Simulation summary

We ran r2SCAN on monoclinic ScYO3 (scandium yttrium oxide) (Cm) and found that its calculated band gap is 4.37 eV. Experimentally, ScYO3 (phase not stated) has a band gap of 5.8 eV (film, co-sputtered on Ge).
When Nb substituting for Mo in WMoS3Se (P3m1) (1 in 4) is calculated with PET-OMat-S (machine-learned potential) (remark: doubtful: it includes the strain energy of another functional's geometry), the substitution energy is -0.35 eV.
We ran rev-vdW-DF2 on the Bi_{Te} defect (site 1 of 4) in trigonal Ti3MoSe4Te4 (P3m1) (x_Bi = 6.25%) and found that its lattice constant a is 3.521 Å, its lattice constant c is 26.96 Å, its mean distance from the doped site to its 3 nearest neighbours is 3.033 Å and its change in volume per atom is -0.193 %.
We ran PBE on monoclinic ordered Ge0.5Si0.5O2 (P21) and found that its volume is 15.5 Å³ per atom.
We ran PW91 on the V_{P}[0] defect (next to 3 Al and 1 Ga) in orthorhombic GaAl5P6 (gallium aluminum phosphide) (C222) (24-atom simulation cell, with respect to the elemental phases) (remark: doubtful: it includes the strain energy of another functional's geometry) and found that its defect formation energy is 3.90 eV.
We ran GLLB-SC on a 2D slab of monoclinic ordered MoS1.5Te0.5 (Cm) (1-layer-thick film) and found that its mean electron mass is 0.48 electron masses.
We ran r2SCAN on a thin (111)-oriented layer of rhodium (Rh) (thickness ~11 Å, Au replacing the outermost Rh atoms) and found that its work function is 5.15 eV.
We ran PBE on Sb substituting for Si (site 4 of 5) in Si5Ge3Sn2 (Cm) (1 in 15) and found that its lattice constant a is 7.174 Å, its lattice constant b is 4.126 Å, its lattice constant c is 16.95 Å, its mean distance from the doped site to its 4 nearest neighbours is 2.740 Å and its change in volume per atom is 2.299 %.